AlGa2AsSb2 in P2, Ge at the Sb position (Ge_Sb) (site 3 of 3), 1-in-8 replacement; mBJ; computed maximum bandgap in the neighbourhood of the Fermi energy: 0.971 eV; computed HOMO-LUMO energy gap ΔEHL: 0.000 eV
Na2NiO2 in Cmc21, neutral O vacancy (6-fold site), 30-atom cell, from the pure elements; r2SCAN; formation energy E_f: 4.34 eV
MgCN2 in R-3m, Ga at the Mg position (Ga_Mg), doped with 25% gallium; HSE06; computed maximum bandgap in the neighbourhood of the Fermi energy: 2.009 eV; computed HOMO-LUMO energy gap ΔEHL: 0.000 eV
(0 1 0)-oriented Zn2BeS3 surface in Imm2, 16.5 Å slab; PET-OMAD-S+D3(BJ) (machine-learned potential); specific surface energy: 0.86 J/m2
Cu2Li2TeO6 in C2/m, Hg at the Li position (Hg_Li), 1-in-8 replacement; MACE-MPA-0 (machine-learned potential); ΔE_sub: 3.80 eV
HfSeHBr in R3m; rVV10; elastic stiffness coefficient c13: 10.82 GPa; elastic stiffness coefficient c33: 46.85 GPa; elastic stiffness coefficient c44: 8.68 GPa; Hill-averaged Poisson ratio: 0.267
(1 1 0)-oriented SnInAu surface in F-43m, 4.7 Å slab; SCAN+rVV10; workfunction: 4.43 eV
(0 0 1)-oriented Al6Cu surface in I4/mmm, 13.4 Å slab; r2SCAN; mean NN distance: 2.721 angstrom; slab thickness between the outermost nuclei: 11.42 angstrom; minimum distance between any two atoms: 2.587 angstrom
Al6RhIr5 in Cmmm, neutral interstitial N atom (N_i), 36-atom supercell; r2SCAN; density of states N(E) averaged over approximately EF ± 0.4 eV: 0.245 states/eV per atom
Ir3MoO8 in R-3, neutral O monovacancy (V_O) (next to 2 Ir and 1 Mo), 24-atom supercell, elemental reference states; LDA; formation energy E_f: 4.89 eV
(11-20)-oriented MoW2N3 surface in P-6m2, 7.1 Å slab; PBEsol; specific surface energy: 2.21 J/m2
C15 Cr2Ta; MS1; density of states N(E) averaged over approximately EF ± 0.4 eV: 0.942 states/eV per atom
A15 RhNb3, Sc at the Nb position (Sc_Nb), 1-in-24 replacement; r2SCAN+SOC (remark: doubtful: it includes the strain energy of another functional's geometry); ΔE_sub: 0.08 eV
Zr2TaTe6 in C2/m, sheet, 2 layers; r2SCAN+D3(BJ); workfunction: 4.74 eV
Pb4Mg4TeS3Se4 in P1; r2SCANh; computed band gap: 1.50 eV
ZrTl2S3 in P2_1/m, neutral Zr monovacancy (V_Zr), 24-atom supercell, elemental reference states; HSE06 (remark: doubtful: it includes the strain energy of another functional's geometry); formation energy E_f: 7.92 eV